Calculated properties

Calculations on a Sr_La center (site 1 of 2) in La6PtSe5 (No. 12) (1 of 18 replaced) with r2SCAN meta-GGA yield an a-axis lattice constant of 7.525 angstrom, a b lattice parameter of 12.98 angstrom, a c-axis length of 7.503 angstrom, an avg. dopant–NN distance (6 neighbors) of 3.108 angstrom and a ΔV_atom/V_atom of 0.377 %.
Calculations on Co2PtNiAl2 (P4mm) with r2SCAN meta-GGA yield an a-axis lattice constant of 2.809 angstrom, a c-axis length of 9.145 angstrom, a ρ_calc of 9.795 g/cm3, a mean distance to the closest neighbouring atom of 2.463 angstrom and a smallest interatomic separation of 2.413 angstrom.
Calculations on F substituting for O (site 1 of 4) in CdZn3O4 (P21) (1 in 16) with r2SCAN meta-GGA yield an a-axis lattice constant of 5.815 angstrom, a b lattice parameter of 5.414 angstrom, a c-axis length of 6.760 angstrom, an avg. dopant–NN distance (4 neighbors) of 2.183 angstrom and a ΔV_atom/V_atom of 0.071 %.
Calculations on In4N2PAs (No. 1) with r2SCAN meta-GGA yield an a-axis lattice constant of 3.860 angstrom, a b lattice parameter of 6.712 angstrom, a c-axis length of 6.843 angstrom, a ρ_calc of 5.874 g/cm3, a mean distance to the closest neighbouring atom of 2.286 angstrom and a mean bond length at the As site for 4-fold coordination of 2.558 angstrom.
With r²SCAN+D3(BJ), we obtain for Te substituting for In in β-InSe (P63/mmc) (1 in 16) an a-axis lattice constant of 4.029 angstrom, a c-axis length of 17.08 angstrom, an avg. dopant–NN distance (4 neighbors) of 3.007 angstrom and a ΔV_atom/V_atom of 0.816 %.
Calculations on an Au_Al center (6-fold site) in Ca2Al2O5 (No. 46) (1 of 8 replaced) with HSE06 hybrid DFT yield an a-axis lattice constant of 14.54 angstrom, a b lattice parameter of 5.478 angstrom, a c-axis length of 5.278 angstrom, an avg. dopant–NN distance (6 neighbors) of 2.220 angstrom and a ΔV_atom/V_atom of 3.526 %.
Calculations on a (11-20) film of Ho2CF2 (about 7 Å thick) with DFT (PBEsol) yield an a-axis lattice constant of 6.248 angstrom, a b lattice parameter of 6.379 angstrom, a mean distance to the closest neighbouring atom of 2.247 angstrom and a thickness between the outermost atoms of 5.533 angstrom.
With HSE06 hybrid DFT, we obtain for Ta substituting for V in YVO4 (I41/amd) (16.7% Ta) an a-axis lattice constant of 7.145 angstrom, a c-axis length of 6.339 angstrom, an avg. dopant–NN distance (4 neighbors) of 1.835 angstrom and a ΔV_atom/V_atom of 1.841 %.
With r2SCAN meta-GGA, we obtain for Pt2NiCu5 (P-4m2) an a-axis lattice constant of 3.681 angstrom and a c-axis length of 14.60 angstrom.
Calculations on Sr2Au3Ag (Cm) with r2SCAN meta-GGA yield an a-axis lattice constant of 11.15 angstrom, a b lattice parameter of 4.761 angstrom and a c-axis length of 7.592 angstrom.
Calculations on Au2ZnGa2 (P-3m1) with r2SCAN meta-GGA yield an a-axis lattice constant of 4.407 angstrom, a c-axis length of 5.317 angstrom, a ρ_calc of 11.12 g/cm3, a mean distance to the closest neighbouring atom of 2.588 angstrom and a smallest interatomic separation of 2.554 angstrom.
With r2SCAN meta-GGA, we obtain for In substituting for Sc (site 2 of 2) in Sc2AlN3 (Pmmn) (1 in 16) an a-axis lattice constant of 3.063 angstrom, a b lattice parameter of 4.430 angstrom, a c-axis length of 9.226 angstrom, an avg. dopant–NN distance (6 neighbors) of 2.259 angstrom and a ΔV_atom/V_atom of 0.504 %.
Calculations on Pt5S3Se5Te2 (No. 156) with r²SCAN+D3(BJ) yield an a-axis lattice constant of 3.730 angstrom and a c-axis length of 26.32 angstrom.
With r2SCAN meta-GGA, we obtain for an In_Rh center in Ca3CoRhO6 (No. 167) (1 of 4 replaced) an a-axis lattice constant of 9.197 angstrom, a c-axis length of 10.79 angstrom, an avg. dopant–NN distance (6 neighbors) of 2.112 angstrom and a ΔV_atom/V_atom of 2.029 %.
With r2SCAN meta-GGA, we obtain for a Te_As center (site 3 of 3) in Al6P2As3Sb (No. 156) (1 of 12 replaced) an a-axis lattice constant of 4.040 angstrom, a c-axis length of 19.83 angstrom, an avg. dopant–NN distance (4 neighbors) of 2.688 angstrom and a ΔV_atom/V_atom of 1.202 %.
Calculations on Ga4N3As (Pm) with r2SCAN meta-GGA yield an a-axis lattice constant of 5.534 angstrom, a b lattice parameter of 3.374 angstrom and a c-axis length of 5.905 angstrom.
With r2SCAN meta-GGA, we obtain for LaVO3 (R-3c) (remark: not the ground state) an a-axis lattice constant of 5.564 angstrom and a c-axis length of 13.40 angstrom.
Calculations on Fr3TeSe (No. 174) with DFT (PBEsol) yield an a-axis lattice constant of 9.718 angstrom and a c-axis length of 5.876 angstrom.
Calculations on Cs2PdS2 (Immm) with HSE06 hybrid DFT yield an a-axis lattice constant of 3.707 angstrom, a b lattice parameter of 7.579 angstrom and a c-axis length of 10.46 angstrom.
With DFT (PBEsol), we obtain for hexagonal close-packed Ni an a-axis lattice constant of 2.445 angstrom and a c-axis length of 4.021 angstrom. When it is measured, a = 2.495, c = 4.048 Å (hcp, 298 K).
With r2SCAN meta-GGA, we obtain for Ta substituting for Mo in Mo2GaC MAX phase (P63/mmc) (1 in 16) an a-axis lattice constant of 3.066 angstrom, a c-axis length of 13.07 angstrom, an avg. dopant–NN distance (3 neighbors) of 2.139 angstrom and a ΔV_atom/V_atom of 0.502 %.
Calculations on a Ti_Hf center (site 2 of 3) in Hf3Ta2NbC6 (No. 156) (1 of 9 replaced) with r2SCAN meta-GGA yield an a-axis lattice constant of 3.207 angstrom, a c-axis length of 15.71 angstrom, an avg. dopant–NN distance (6 neighbors) of 2.250 angstrom and a ΔV_atom/V_atom of -0.969 %.
Calculations on a Pb_Sn center in SnInO4 (No. 119) (1 of 5 replaced) with r2SCAN meta-GGA yield an a-axis lattice constant of 4.089 angstrom, a c-axis length of 10.50 angstrom, an avg. dopant–NN distance (6 neighbors) of 2.152 angstrom and a ΔV_atom/V_atom of 1.603 %.
With r2SCAN meta-GGA, we obtain for a Sn_Bi center in Fr3Bi (No. 225) (1 of 8 replaced) an a-axis lattice constant of 9.613 angstrom, an avg. dopant–NN distance (8 neighbors) of 4.148 angstrom and a ΔV_atom/V_atom of 0.564 %.
With r²SCAN+D3(BJ), we obtain for Be substituting for Se (site 1 of 2) in GaSe (P-6m2) (1 in 16) an a-axis lattice constant of 3.754 angstrom, a c-axis length of 15.91 angstrom, an avg. dopant–NN distance (3 neighbors) of 2.307 angstrom and a ΔV_atom/V_atom of -1.115 %.
Calculations on Ga substituting for In in Au6In (P4/mmm) (1 in 4) with r2SCAN meta-GGA yield an a-axis lattice constant of 4.028 angstrom, a c-axis length of 8.279 angstrom, an avg. dopant–NN distance (12 neighbors) of 2.897 angstrom and a ΔV_atom/V_atom of -0.895 %.
With r2SCAN meta-GGA, we obtain for NbWGe2Si2 (No. 99) an a-axis lattice constant of 3.292 angstrom and a c-axis length of 8.197 angstrom.
With r2SCAN meta-GGA, we obtain for YCuSe2 (No. 14) an a-axis lattice constant of 6.621 angstrom, a b lattice parameter of 7.291 angstrom and a c-axis length of 7.055 angstrom.
With r2SCAN meta-GGA, we obtain for As substituting for Se in MgPb4S4Se (C2/m) (1 in 5) an a-axis lattice constant of 13.81 angstrom, a b lattice parameter of 4.124 angstrom, a c-axis length of 10.30 angstrom, an avg. dopant–NN distance (6 neighbors) of 2.957 angstrom and a ΔV_atom/V_atom of -0.677 %.
Calculations on a Pd_Si center in 1T-SiTe2 (1 of 9 replaced) with r²SCAN+rVV10 yield an a-axis lattice constant of 3.793 angstrom, a c-axis length of 6.704 angstrom, an avg. dopant–NN distance (6 neighbors) of 2.702 angstrom and a ΔV_atom/V_atom of -0.810 %.
With r2SCAN meta-GGA, we obtain for a Zn_Al center in Cu2GaAlSe4 (No. 121) (1 of 5 replaced) an a-axis lattice constant of 5.542 angstrom, a c-axis length of 11.30 angstrom, an avg. dopant–NN distance (4 neighbors) of 2.453 angstrom and a ΔV_atom/V_atom of 0.049 %.
Calculations on a Hf_Ga center in wolframite-type GaTaO4 (25% Hf substitution) with r2SCAN meta-GGA yield an a-axis lattice constant of 4.654 angstrom, a b lattice parameter of 5.621 angstrom, a c-axis length of 5.045 angstrom, an avg. dopant–NN distance (6 neighbors) of 2.070 angstrom and a ΔV_atom/V_atom of 3.766 %.